Calculations on an ordered monolayer of the sulfonic acid C6H6O3S (R-SO3H → RSO3* + ½ H2, R = phenyl) on bare Mo(110) surface (packing density 3.58 molecules/nm², 1 per supercell) with BEEF-vdW on rev-vdW-DF2 geometries (remark: this kind of calculation missed its lab check; such changes were mostly too negative) yield a ΔΦ of -2.59 eV.

With HSE06, we obtain for a complex of Hf-site W and Hf-site Sn in monoclinic hafnium oxide (charge-state-specific ground-state geometry) (remark: the supercell may bias an open shell's anisotropy; not checked against measurements) a ΔE_form at ε_vol = -1.5% (hydrostatic), q = +1, EF at VBM of -81 meV, a ΔE_form at ε_vol = +1.5% (hydrostatic), q = +1, EF at VBM of 64 meV, a formation enthalpy change of the defect in charge state +1 with -2% equibiaxial strain in the (001) plane, Fermi energy at the valence-band edge of -409 meV, a formation enthalpy change of the defect in charge state +1 with +2% equibiaxial strain in the (001) plane, Fermi energy at the valence-band edge of 276 meV, a change in defect formation energy at -1% strain under uniaxial stress along [100], charge state +1, Fermi level at the VBM of -57 meV and a change in defect formation energy at +1% strain under uniaxial stress along [100], charge state +1, Fermi level at the VBM of 56 meV.

With r2SCAN, we obtain for an O atom (bonded to 2 In and 2 Zn; 3.75 Å from the defect) at an O vacancy (charge +2; the missing O was bonded to 2 In, 1 Ga and 1 Zn; nearest metals Zn at 2.3 Å, In at 2.5 Å, In at 2.7 Å, Ga at 2.9 Å and In at 3.1 Å) in amorphous indium gallium zinc oxide with an atomic ratio of In:Ga:Zn = 3:1:1 (remark: not checked against measurements; a learned potential made the glass; without the cell's charged background, about 0.2 eV higher per unit of positive charge; with the core hole its sign may differ) an O 1s binding energy shift in the initial-state approximation, relative to the O mean in the pristine film of 0.37 eV and an initial-state O 1s core-level shift (CLS) from the same atom's binding energy in the pristine structure of 0.30 eV.

With r2SCAN, we obtain for a Ga atom (neighbours O at 1.86, 1.86, 1.86 and 1.87 Å; nearest metal Ga at 2.86 Å; 2.34 Å from the defect) at an O vacancy (charge +2; the missing O was bonded to 1 In and 3 Ga; nearest metals Ga at 2.1 Å, Ga at 2.2 Å, Ga at 2.3 Å, In at 2.5 Å and Ga at 3.1 Å) in amorphous indium gallium zinc oxide with an atomic ratio of In:Ga:Zn = 1:4:1 (remark: not checked against measurements; a learned potential made the glass; includes a lasting rearrangement of the glass; without the cell's charged background, about 0.2 eV higher per unit of positive charge; with the core hole its sign may differ) a Ga 1s binding energy shift in the initial-state approximation, relative to the Ga mean in the pristine film of 0.49 eV and an initial-state Ga 1s core-level shift (CLS) from the same atom's binding energy in the pristine structure of 0.36 eV.